Task: estimate the PBE result for a (001) slab of rocksalt SnSe (d_slab = 11.9 Å) (remark: doubtful: it includes the strain energy of another functional's geometry).
Answer: E_surf 0.1 J m-2

Q: What does PBEsol give for SnGe2SiO8 (Imm2)?
A: The εs is 15.

Task: estimate the HSE06 result for a (100) slab of Si3GeSn2 (Imm2) (hydrogen-terminated film, 8.2 Å thick).
Answer: calculated VBM–CBM gap 1.6 eV

Q: What does LDA give for HfTi3N4Cl4 (Cmm2)?
A: The CBM effective mass is 0.38 m₀.

Q: What does PET-OMAD-S (machine-learned potential) give for Cd2Sn2AsP3 (C2)?
A: The bulk elastic modulus is 60 GPa.

Q: What does SevenNet-0 (machine-learned potential) give for a neutral Hg-on-Mg antisite in Mg2HgSeTe2 (I-4m2) (under +2.4% of biaxial strain in the (001) plane (on the ordered crystal's own axes), 30-atom cell, from the pure elements)?
A: The E_f is 1.7 eV.

Task: estimate the r²SCAN result for ordered InAs0.25P0.75 (P-43m).
Answer: heat of formation -0.4 eV atom⁻¹

Task: estimate the LDA result for the (0001) surface of rhombohedral Bi (R-3m) (7.7 Å film).
Answer: ⟨dNN⟩ 3.046 angstrom, film thickness measured between the outermost atomic centers 5.493 angstrom and shortest interatomic distance 3.046 angstrom

Task: estimate the MACE-MPA-0 (machine-learned potential) result for a neutral vacant As site in ordered InAs0.5Sb0.5 (R-3m) (28-atom host supercell, chemical potentials taken from the elemental phases).
Answer: E_f 0.3 eV

Q: What does PBEsol give for ordered Hf0.75Zr0.25N (R-3m)?
A: The density of states N(E) averaged over approximately EF ± 0.2 eV is 0.303 states/eV per atom.

Task: estimate the PBE+D3 result for Mg2SiGeO6 (R3) (remark: doubtful: it includes the strain energy of another functional's geometry).
Answer: heat of formation -2.5 eV atom⁻¹

Q: What does PBEsol give for a (100) slab of YVAl6 (I4mm) (d_slab = 8.0 Å)?
A: The ⟨dNN⟩ is 2.695 angstrom, the film thickness measured between the outermost atomic centers is 7.074 angstrom and the shortest interatomic distance is 2.573 angstrom.

Q: What does PBE give for a (001) slab of ordered CoGe0.5Si0.5 (P2_1) (d_slab = 13.5 Å) (remark: doubtful: it includes the strain energy of another functional's geometry)?
A: The E_surf is 1.8 J m-2.

Q: What does PBEsol give for a (001) slab of NiS (Fm-3m) (d_slab = 18.6 Å)?
A: The E_vac − EF is 5.2 eV.

Q: What does PBEsol give for a neutral vacant Al site in B20 AlPt (P2_13) (32-atom simulation cell) (remark: doubtful)?
A: The density of states N(E) averaged over approximately EF ± 0.4 eV is 0.330 states/eV per atom.

Task: estimate the PBE result for a (010) slab of FeSb2 (Pnnm) (d_slab = 12.9 Å) (remark: doubtful: it includes the strain energy of another functional's geometry).
Answer: E_surf 1.0 J m-2

Q: What does PBEsol give for the (11-20) surface of SnGe2 (P3m1) (8.5 Å film, hydrogen-capped)?
A: The E_vac − E_VBM is 4.4 eV.

Q: What does PBEsol give for Cl-site S (6-fold site) in MgAg6Cl8 (I4/mmm) (substituted fraction x = 1/16)?
A: The calculated largest Eg near the Fermi energy is 0.961 eV and the calculated occupied-unoccupied gap is 0.000 eV.

Task: estimate the LDA result for CdScInSe4 (P222).
Answer: Hill shear modulus 13.08 GPa, Young's modulus (Voigt–Reuss–Hill average) 35.19 GPa, highest zone-center phonon frequency of the computed cell 296.2 cm^-1, mixing energy relative to CdIn2Se4 and CdSc2Se4 in the P-42m structure 17.09 meV/atom, Poisson's ratio (Hill) 0.346 and polycrystalline longitudinal sound velocity 3.289 km/s

Q: What does PBEsol give for Ge substituting for As in SrAg4AsSb (R3m) (1 in 4)?
A: The density of states N(E) averaged over approximately EF ± 0.4 eV is 0.199 states/eV per atom.

Task: estimate the LDA result for a neutral vacant In site (site 1 of 4) in ordered InSe0.75S0.25 (P3m1) (32-atom simulation cell) (remark: doubtful).
Answer: total spin moment per cell 0.000 μ_B and maximum site-projected spin moment 0.000 μ_B

Q: What does PBE give for AlIn2GaP3As (Cm)?
A: The highest zone-center phonon frequency of the computed cell is 407.4 cm^-1 and the mixing energy relative to In3GaP3As and Al3GaP3As in the Cm structure is 0.966 meV/atom.

Task: estimate the HSE06@PBE result for a (110) film of InAs (~13 Å thick).
Answer: calculated smallest direct gap 0.901 eV

Q: What does PW91 give for a neutral vacant O site (site 6 of 6) in ordered Al0.5Ga1.5O3 (Cm) (30-atom host supercell, chemical potentials taken from the elemental phases) (remark: doubtful: it includes the strain energy of another functional's geometry)?
A: The E_f is 4.7 eV.